Calculated properties

[r²SCAN] HfSiO4 (space group I41/amd), In on Si's site (remark: this charge state isn't settled): on-site magnetic moment of In in the +2 charge state, integrated over the PAW sphere = 0.00 μB